Calculated properties

hexagonal boron nitride, pair made of a boron antisite on the nitrogen site and a boron antisite on the nitrogen site, at the measured lattice, charge -1, spin 1/2, about Cs symmetry, nucleus: B with 3 N at 1.45 to 1.47 Å, 3.1 Å from the atom with the most spin, mean of 2 alike by DD-PBE0 on HSE06 geometries -> ¹¹B Fermi contact term A_iso 0.66 MHz, A_dip(¹¹B) (A∥ = A_iso + 2A_dip) 0.82 MHz, ¹¹B nuclear quadrupole coupling eQV_zz/h 3.66 MHz, integrated spin magnetization in the atom's Voronoi volume 0.013 electrons